DFT (LDA) predicts that AlSc3Y2N6 (space group Pmmm, #47) (remark: doubtful: it includes the strain energy of another functional's geometry) has an energy of mixing from YSc2N3 and YAl2N3 in the Pmmm structure of 39.40 meV/atom.